{"compound": "tetragonal strontium titanate", "system": "cobalt incorporated on the titanium sublattice (CoTi), charge -2, spin 3/2, about Ci symmetry, nucleus: Ti with 6 O at 1.81 to 2.05 Å, 3.86 Å from the atom with the most spin, mean of 4 alike", "method": "PBEsol on HSE06 geometries", "remark": "not checked against measurements; some of the distortion may be the host's own", "CQ(⁴⁷Ti) [MHz]": -17.8}
{"compound": "rutile titanium dioxide", "system": "nickel incorporated on the titanium sublattice (NiTi), charge -2, spin 1, about D2h symmetry, nucleus: Ti with 6 O at 1.87 to 2.00 Å, 3.54 Å from the atom with the most spin, mean of 4 alike", "method": "HSE06", "remark": "not checked against measurements", "CQ(⁴⁷Ti) [MHz]": -24.0, "EFG asymmetry (Vxx − Vyy)/Vzz": 0.47}
{"compound": "polar orthorhombic hafnium oxide", "space_group": "Pca21, orthorhombic", "system": "titanium-fluorine pair (TiHf–FO), charge -1, spin 1, on the O site with 3 Hf at a mean 2.10 Å, about C1 symmetry, nucleus: Ti with 6 O at 2.16 to 2.39 Å and 1 F at 2.20 Å, part of the defect and with the most spin", "method": "HSE06", "remark": "not checked against measurements; the electron may be partly the host's own", "CQ(⁴⁷Ti) [MHz]": -24.5, "EFG asymmetry (Vxx − Vyy)/Vzz": 0.19}